Calculated properties

crystal, symmetry, case, functional, remark, result
CuNa2AsTe4, "I-42m, no. 121", -, MACE-MPA-0 (machine-learned potential), -, lowest optical phonon frequency at Γ (imaginary shown as negative) 40.30 cm⁻¹
ZrTiNi, P4/nmm, -, PET-OMat-S (machine-learned potential), -, E_form -0.28 eV per atom
Zr8Pt2AgAu, I4/mmm, -1.6% biaxial strain in the (100) plane, PBEsol, -, volume 19.7 A^3/atom
YAg, Cmcm, -, r2SCAN, without LO-TO splitting, maximum zone-center phonon frequency (no LO-TO splitting) 146 cm⁻¹